{"formula": "SnS2", "sg": "Fd-3m", "xc": "r²SCAN", "volume per atom [Å³/atom]": 24}
{"formula": "half-Heusler ScPtSb", "sg": "F-43m", "xc": "GGA-PBEsol", "volume per atom [Å³/atom]": 21}
{"formula": "stannite Cu2CdSnS4", "sg": "#121", "xc": "MS-PBEl", "volume per atom [Å³/atom]": 22}
{"formula": "Ag2HgGeS2Te2", "sg": "#42", "xc": "PET-OMAD-S (machine-learned potential)", "volume per atom [Å³/atom]": 27}